Calculated properties

amorphous Al2O3 with 7.2 OH per nm², surface Al atom (bonded to 5 O, and to F of the adsorbate; 2.1 Å below the adsorbate-free surface's top heavy atom) beside intact adsorbed CH2F2, coverage 0.90 per nm²
functional: PBEsol ΔSCF on r2SCAN+rVV10 geometries
remark: its lab check passed, but had no case like this; one small patch, and a learned potential made the glass; the surface is metastable, as it has a lower form
Al 2p3/2 BE shift from the substrate signal: 0.87 eV

clean (110)-oriented NiAl surface, surface Al atom (bonded to 6 Ni and 3 Al, and to N of the adsorbate; 0.2 Å above the adsorbate-free surface's top heavy atom) beside intact adsorbed SiH3(NEt2), θ = 1.08 nm⁻²
functional: RPBE ΔSCF on r2SCAN+rVV10 geometries
remark: its lab check passed, but had no case like this
Al 2p3/2 BE shift from the substrate signal: 0.44 eV

clean (10-10)-oriented AlN surface, surface Al atom (bonded to 3 N, and to C of the adsorbate; level with the adsorbate-free surface's top heavy atom) beside reacted AlMe3 (split into C2H6Al (on Al and N) and CH3 (on Al)), θ = 1.08 nm⁻²
functional: r2SCAN ΔSCF on r2SCAN+rVV10 geometries
remark: its lab check passed, but had no case like this; other products may be lower
Al 2p3/2 BE shift from the substrate signal: 0.78 eV
Al 2p3/2 BE shift from the substrate line (initial-state part only): 0.68 eV
final-state contribution to the Al 2p3/2 core-level shift relative to the substrate peak: 0.10 eV

hydroxylated α-cristobalite SiO2(101) (single silanols, 4.9 OH/nm²), Al atom (in C6H19AlN3; bonded to 3 N, and to O of the surface) of reacted Al(NMe2)3 (turned into C6H19AlN3 (with H from the slab, on O)), θ = 0.61 nm⁻²
functional: HSE06 ΔSCF on r2SCAN+rVV10 geometries
remark: not checked against measurements; other products may be lower
core-level Al 2p3/2 binding-energy shift (relative to Al bonded to 3 N in gaseous Al(NMe2)3): 0.33 eV

clean (110)-oriented RuAl surface, surface Al atom (bonded to 6 Ru and 4 Al, and to Al of the adsorbate; 0.1 Å below the adsorbate-free surface's top heavy atom) beside intact adsorbed AlMe3, θ = 1.00 nm⁻²
functional: r2SCAN ΔSCF on r2SCAN+rVV10 geometries
remark: its lab check passed, but had no case like this
Al 2p3/2 BE shift from the substrate signal: 0.11 eV
Al 2p3/2 BE shift from the substrate line (initial-state part only): 0.27 eV
final-state contribution to the Al 2p3/2 core-level shift relative to the substrate peak: -0.16 eV

Si0.5Ge0.5(100)-2×1 with 1 ML of H (one on every dimer atom), Al atom (in C4H10Al; bonded to 2 C, and to Ge of the surface) of reacted AlEt3 (split into C4H10Al (on Ge) and C2H5 (on Si)), θ = 0.82 nm⁻²
functional: r2SCAN ΔSCF on r2SCAN+rVV10 geometries
remark: not checked against measurements; one random arrangement of the alloy; other products may be lower
Al 2p3/2 core-level shift (CLS) referenced to Al with 3 bonded C neighbors in the isolated AlEt3 molecule: -0.99 eV
initial-state part of the Al 2p3/2 shift (relative to Al bonded to 3 C in gaseous AlEt3): 1.07 eV
final-state (screening) part of the Al 2p3/2 shift (relative to Al bonded to 3 C in gaseous AlEt3): -2.06 eV